According to rev-vdW-DF2, the CHCCHCCO adsorbate on Rh(100) (remark: this method missed its lab check) has an E_ads (negative if bound) of -5.87 eV and a ΔE_f (vs. CH4(g), H2O(g), H2(g)) of 5.20 eV. According to HSE06 on r2SCAN+rVV10 geometries, monoclinic HfO2, space group P21/c, doped with scandium (6.25% of cation sites) and containing 1.56% compensating oxygen vacancies (clamped to the polar phase's (111) plane at -3% biaxial strain, in its own lowest orientation, one quasi-random Hf30Sc2O63 cell) (remark: not checked against measurements; the monoclinic phase is strongly distorted) has a highest occupied state relative to that of the polar Pca2_1 film (anion alignment) of -0.05 eV and a CBM position referenced to the CBM of the polar Pca21 film, using anion alignment of 0.40 eV. At the HSE06-D3(BJ)//r2SCAN+rVV10 level, the ligand transfer F* + Sn(acac)2 → acac* + SnF(acac), which hands acac to a top Hf atom (originally bonded to 6 F) on (100)-oriented HfF4 surface (1.52 nm² cell) (remark: not checked against measurements) shows a lowest bound-state energy found, referenced to the separated reactants of -3.02 eV and a reaction energy from the strongest-bound state located to the separated products of 1.64 eV. At the HSE06 on r2SCAN geometries level, a 3C-SiC crystal (F-43m) with 3.0×10²¹ oxygen atoms per cubic centimeter incorporated on 6.25% of its silicon sites (periodic array of neutral dopants, at the undoped r2SCAN lattice, site symmetry mm2, no spin-orbit coupling) (remark: not checked against measurements) shows a ΔE_VBM (doped − undoped, lowest sublevel, maj. spin) of -0.261 eV, a share of the majority-spin VBM spectral weight carried by the lowest split level of 29 %, a ΔE on doping, 2nd-lowest split VBM level (majority spin) of -0.014 eV, a majority-spin spectral weight of the second-lowest VBM sublevel of 44 %, a majority-spin doping shift of the third-lowest VBM split level of 0.368 eV and a percentage spectral weight of the third-lowest split VBM level, majority-spin channel of 16 %. According to HSE06 on r2SCAN geometries, a Ga atom (bonded to 4 O; to 5 O without the defect; 2.41 Å from the defect) at an O vacancy (charge +2; the missing O was bonded to 3 In and 1 Ga; nearest metals In at 2.3 Å, Ga at 2.4 Å, In at 2.6 Å, In at 2.8 Å and In at 3.8 Å) in a-In-Ga-O (cation ratio In:Ga = 1:1) (remark: such values missed their lab check; a learned potential made the glass) has a ⁷¹Ga NMR quadrupolar coupling parameter C_Q of 24.7 MHz. At the rev-vdW-DF2 level, the reaction Mo(C6H6)2* → Mo(cyclo[CCHCHCHCHCH])(C6H6)* + H* on Si-terminated tetragonal MoSi2(112) precovered with 4.8 CH3 per nm² (1.65 nm² cell) (remark: the barrier may be too high, as the path starts above the reactants' lowest state; the barrier may be too low, as DFT didn't follow the whole path; DFT didn't follow the whole path) shows a transition-state C–H bond length for the bond being broken of 1.42 Å, a modulus of the imaginary harmonic frequency of the transition structure on a rigid slab of 507 cm-1, a Bader charge on the adsorbate in the transition state (net) of 0.00 e and a zero-point energy correction to the forward activation energy of -0.12 eV. According to rev-vdW-DF2, RuCl4 adsorbed on Ru-precovered (22.3 nm⁻²) Al-terminated RuAl(100) (1.07 nm² cell) (remark: the surface itself rearranges; the program warned about an electronic state; the layer rearranges into a lower form than its reference; it may split as it lands; the layer has a lower arrangement that the search missed; the layer is metastable) has a Bader net charge Q_ads of -1.15 e, a ΔΦ_ads of 0.00 eV and a largest harmonic frequency of the adsorbed species of 278 cm-1. At the ωB97X-D3(BJ) level, IrCl(CO)3 + CH4 → IrH(CH3)Cl(CO)3 (gas phase, oxidative addition) shows a q_Hirshfeld(Ir) in the first reactant of 0.00 e, a length of the reacting C–H bond in the second reactant of 1.10 Å, a BO_Mayer(C–H) of the reacting bond in reactant 2 of 1.00 and a carbon partial charge in reactant 2 (Hirshfeld scheme) of -0.17 e. According to r2SCAN on HSE06 geometries, a defect pair of a Si dopant on a Hf site and a Sn dopant on a Hf site in monoclinic HfO2 [P21/c, #14] (charge -1, spin 1/2, about C1 symmetry, nucleus: O with 1 Si at 1.67 Å and 2 Hf at 2.35 to 2.45 Å, 2.86 Å from the atom with the most spin) (remark: this charge is never the stable one) has a ¹⁷O C_Q of -5.20 MHz and an integrated spin magnetization in the atom's Voronoi volume of 0.050 electrons. According to HSE06-D3(BJ)//r2SCAN+rVV10, the reaction AlCl3(g) → AlCl2* + Cl* (dissociative adsorption) at the two atoms of one dimer (bare Si and bare Si) on otherwise H-covered 3C-SiC(001)-2×1 (1.52 nm² cell) (remark: not checked against measurements) has a reaction energy relative to the separated reactants of -3.34 eV. At the r2SCAN-D4//ωB97X-D3(BJ) level, the gas-phase abstraction Al(CH3CH(CH3)O)(CH3)2 + F → Al(CH3CH(CH3)O)(CH2)(CH3) + HF (remark: the same calculation in ωB97M-V missed its lab check on activation energies; the saddle lies below the separated products) shows a ΔH‡(298 K) relative to separated reactants on the doublet surface of -203.1 kJ mol⁻¹. According to r2SCAN+rVV10, BF3 on the bare palladium (111) surface (coverage 0.95 per nm², intact) (remark: this method missed its lab check) has an adsorption energy E_ads (negative = exothermic) of -0.37 eV. At the level of a mean-field microkinetic model on optB88-vdW//rev-vdW-DF2 (worse than guessing on published processes), thermal ALD of Ni2Al3 on Al-terminated Ni2Al3(10-11) from Ni(dmap)2, then Al(N(CH3)2)3, then H2 (doses: 10 Pa for 2 s then 100 Pa for 10 s then 100 Pa for 10 s, with 5 s purges, dmap: 1-dimethylamino-2-propoxide) (remark: this model missed its lab check; growth from the precursor alone may be false; the precursor already loosens a ligand as it lands; the model has no sink for the precursor's carbon, so any that stays limits growth; saturation is unsure, as dense layers rebuild the surface; self-limited growth, off the film's composition, with solid C favoured; not yet steady) shows a net Al growth per cycle at 300 °C of 0.20 atoms/nm², a net Ni growth per cycle at 300 °C of 12 atoms/nm², a net Al growth per cycle at 400 °C of 0.035 atoms/nm² and a net Ni growth per cycle at 400 °C of 1.4 atoms/nm². At the PBE0-D3(BJ)//ωB97X-D3(BJ) level, the reaction of SiI(CH3)3 with HI to form SiI2(CH3)2 and CH4 in the gas phase (remark: the same calculation in ωB97M-V missed its lab check on activation energies) shows an enthalpy barrier at 298 K with respect to the free reactants on the singlet potential energy surface of 132.5 kJ mol⁻¹. According to DFT (r2SCAN), a Cl interstitial in hexagonal Hf [P63/mmc, #194] (most stable site, Cl next to 6 Hf) has an energy quantum of the softest of the three localised chlorine vibrations with the host held fixed of 42 meV, a ħω_2 of Cl in the frozen host (ω_1 ≤ ω_2 ≤ ω_3) of 42 meV and a highest of the three localised-mode energies of chlorine (frozen host) of 44 meV. At the HSE06-D3(BJ)//r2SCAN+rVV10 level, the reaction Ga(CH3)3(g) → Ga(CH3)2* + CH3* (dissociative adsorption; Ga(CH3)2 goes to the N atom and CH3 to the In atom) at two bonded surface atoms (bare In and bare N) on clean InN(11-20) (1.40 nm² cell) (remark: r2SCAN+rVV10 missed its lab check on barriers; a barrierless path may exist) shows an activation barrier from the adsorbed state of 0.14 eV, a transition-state energy relative to the separated reactants of -1.93 eV and an activation energy of the reverse reaction of 0.43 eV. According to ωB97M-V//ωB97X-D3(BJ), the reactant complex of the gas-phase abstraction Al(CH3CH(CH3)O)(CH3)2 + Cl → Al(CH3C(CH3)O)(CH3)2 + HCl (doublet) (remark: not checked against measurements) has an enthalpy relative to the separated reactants at 298 K of -188.1 kJ mol⁻¹. According to DFT (r2SCAN), Pd at the Σ13 symmetric tilt grain boundary of bcc Mo with boundary plane (431) and tilt axis [-111] (one solute atom per 1.01 nm²) (remark: only its sign was checked against measurements) has a Rice-Wang change in work of separation per solute atom, solute left in its as-cleaved position (negative if embrittling) of -0.82 eV and a ΔW_sep (solute at its as-cleaved surface site) of -0.13 J/m2. At the r2SCAN+rVV10 level, a Mn dopant on a Sb site in monoclinic BiSbTe3 [P2/m, #10] (an ordered alloy) shows a manganese Bader net charge at a total defect charge of -1 of 0.99 e. According to DFT-PBEsol, the band of the Ir-C stretch of CH2 bonded to C and Ir (one mode per cell) at the reacting site before the step ZnEt* → Zn* + Et* (earlier: ZnEt2 dissociates at its bond to Et) on bare (111)-oriented Ir (1.0 nm² cell) (remark: not checked against measurements) has an IR band intensity per simulation cell (electric field along the surface normal) of 0.1 km/mol. According to rev-vdW-DF2, the reaction AlH3(N(CH3)3)* → AlH3* + N(CH3)3* on Al/Co-terminated CoAl(110) precovered with 17.6 Co per nm² (0.91 nm² cell) (remark: this method missed its lab check on clean surfaces' barriers; an adsorbed state may be short-lived; it may split as it lands; the barrier may be far too high, as the path may not begin at the reactant's lowest pose; the path may rise further; only an estimate, as no saddle converged; further bonds break past the saddle) has a forward barrier E_a,fwd, referenced to the adsorbed reactant of 3.32 eV. According to DFT (r2SCAN), an O atom (bonded to 4 In; to 3 In without the defect; 2.37 Å from the defect) at interstitial H (charge -1; as H on metal; nearest metals In at 1.9 Å, In at 1.9 Å, In at 2.3 Å, In at 3.0 Å and Zn at 3.6 Å) in a-In-Zn-O (cation ratio In:Zn = 5:1) (remark: not checked against measurements; a learned potential made the glass; usually not the lowest form at this charge; without the cell's charged background, about 0.2 eV higher per unit of positive charge; with the core hole its sign may differ) has an initial-state O 1s core-level binding energy shift relative to the O average in the defect-free film of -0.53 eV and an initial-state chemical shift of the O 1s XPS binding energy from the same atom's defect-free value of -0.15 eV. According to PBEsol on HSE06 geometries, a defect pair of a N dopant on an O site and an Y dopant on a Zr site in ZrHfO4 [Pc, #7] (polar orthorhombic phase, Hf and Zr in alternate (001) planes, charge +1, spin 1/2, on the O site with 2 Hf and 1 Zr at a mean 2.11 Å, about C1 symmetry, nucleus: O with 2 Hf at 2.06 to 2.24 Å, 1 Zr at 2.15 Å and 1 Y at 2.34 Å, 2.77 Å from the atom with the most spin) has a ¹⁷O A_iso of -2.70 MHz, a ¹⁷O dipolar hyperfine coupling T (A∥ = a_iso + 2T) of -2.49 MHz, a ¹⁷O C_Q of 1.17 MHz and an integrated spin magnetization in the atom's Voronoi volume of 0.013 electrons. At the DFT (r2SCAN) level, a Cr interstitial in alpha-CaF2 (remark: a lower state may be missing) shows a number of unpaired electrons in the -4 charge state of 4, an on-site magnetic moment of Cr in the +4 charge state, integrated over the PAW sphere of 1.92 μB, an on-site magnetic moment of Cr in the +3 charge state, integrated over the PAW sphere of 2.65 μB, an on-site magnetic moment of Cr in the +2 charge state, integrated over the PAW sphere of 3.40 μB, an on-site magnetic moment of Cr in the +1 charge state, integrated over the PAW sphere of 4.03 μB and an on-site magnetic moment of Cr in the -1 charge state, integrated over the PAW sphere of 3.84 μB. According to RPBE//rev-vdW-DF2, the bond scission of adsorbed Al(CH3)3Cl that gives Al(CH3)3* and Cl* on ruthenium (0001) (remark: a bond is so stretched that an adsorbate may be little more than its pieces; only an estimate, as no saddle converged; the top lies below the separated reactants or products) has a forward barrier E_a,fwd, referenced to the adsorbed reactant of 0.27 eV. At the hybrid DFT (HSE06) level, a defect pair of a P dopant on a Si site and an Y dopant on a Hf site in zircon-type HfSiO4 (charge -1, spin 1/2, about C1 symmetry, nucleus: Y with 8 O at 2.22 to 2.41 Å, part of the defect, 3.79 Å from the atom with the most spin) (remark: this charge is never the stable one; the isotropic part lacks core polarization) shows an A_iso(⁸⁹Y) of -1.01 MHz and an Y-89 axial HFCC b (A∥ = a_iso + 2b) of -0.10 MHz. According to DFT (r2SCAN), a Ga atom (bonded to 5 O; 3.41 Å from the defect) at interstitial H (charge -1; as a hydroxyl; nearest metals Ga at 2.5 Å, Ga at 2.6 Å, Ga at 2.9 Å, Ga at 3.2 Å and Ga at 3.2 Å) in non-crystalline Ga2O3 (remark: such values missed their lab check; a learned potential made the glass; it may ionize in a larger cell; metals trap two of the electrons; the sign means little, as η is near 1) has a ⁷¹Ga NMR quadrupolar coupling parameter C_Q of -11.7 MHz and a quadrupolar asymmetry parameter η_Q of 0.90. At the DFT (r2SCAN) level, the recoil ejection of H2O from the surface of GaN(0001), with OH on three in four of the top Ga atoms and H2O on the rest (kick along the outward normal to the group H2O as a whole, which has 1 O-Ga bond to the surface and whose O lies 0.52 Å below the highest atom, 1.05 nm² cell at 0 K) (remark: not checked against measurements) shows a neutral H2O removal energy at frozen geometry of 2.66 eV. At the DFT-PBEsol level, AlN (wurtzite), Be content 4.17% and Ti content 4.17% of cation sites (stress-free, one quasi-random Al44Be2Ti2N48 cell, uniform polarization reversal through the layered hexagonal structure) (remark: not checked against measurements) shows a polarization reversal barrier of 164.2 meV per formula unit, an energy offset of the reversed-polarization state from the starting state, without dopant migration of -0.2 meV per formula unit and a spontaneous polarization P_s (half the switched charge along c) of 133.0 μC/cm2. At the r2SCAN on HSE06 geometries level, a defect pair of a Li dopant on an Al site and a Ti dopant on an Al site in wurtzite AlN (charge -2, spin 1/2, about Cs symmetry, nucleus: Li with 4 N at 1.99 to 2.08 Å, part of the defect, 2.9 Å from the atom with the most spin) shows a ⁷Li isotropic hyperfine coupling constant of -0.51 MHz, a lithium-7 axial hyperfine parameter (A∥ − a_iso)/2 of 1.17 MHz, a C_Q(⁷Li) of -0.12 MHz and an integrated spin magnetization in the atom's Voronoi volume of 0.004 electrons. At the DFT (r2SCAN) level, an O atom (bonded to 4 In at 2.15 to 2.29 Å) in amorphous In-Ga oxide (In:Ga = 3:1) (defect-free, quenched sample 6) (remark: such values missed their lab check; a learned potential made the glass) shows a nuclear quadrupole coupling constant C_Q of ¹⁷O of 2.41 MHz and a quadrupolar asymmetry parameter η_Q of 0.17. According to harmonic transition-state theory on r2SCAN+rVV10//rev-vdW-DF2, the elementary step SiH3OC(CH3)(CHC(CH3)(O))* → SiH3* + acac* on Ni/Si-terminated NiSi(010), axis setting b < a < c (acac: acetylacetonate) (remark: the same calculation in rev-vdW-DF2 missed its lab check on barriers; a pose with a barely broken bond is lower) has a base-10 logarithm of the per-site reverse rate constant in s⁻¹ at 300 °C and unit coverages of 1.4.